Computed values

| crystal | case | theory | remark | initial-state In 1s binding-energy shift (relative to its element's mean in the defect-free film) [eV] | initial-state In 1s binding-energy shift (relative to the same atom without the defect) [eV] |
|---|---|---|---|---|---|
| a-InGaZnO₄ model prepared by cooling at 270 K/ps | In atom (with a share of the trapped electrons; neighbours O at 2.15, 2.19, 2.33 and 2.42 Å; nearest metal Zn at 2.72 Å; 2.77 Å from the defect) at an O vacancy holding one H (charge -1; as H on metal; the missing O was bonded to 2 In and 2 Ga; nearest metals Ga at 2.1 Å, In at 2.4 Å, Ga at 2.4 Å, In at 2.8 Å and In at 3.2 Å) | r2SCAN meta-GGA | not checked against measurements; a learned potential made the glass; it may ionize in a larger cell; metals trap two of the electrons, and in HSE06 such forms are almost never as stable as charge +1; includes a lasting rearrangement of the glass; without the cell's charged background, about 0.2 eV higher per unit of positive charge; with the core hole its sign may differ | 0.15 | 0.38 |